Computed values

| Crystal | Symmetry | Method | Ordinary index n_o at 589 nm (E ⊥ c) | Index of refraction for c-polarized light (589 nm) |
|---|---|---|---|---|
| Lu2Ba3O6 | No. 139 | r²SCAN shifted to the HSE06 gap | 1.96 | 2.05 |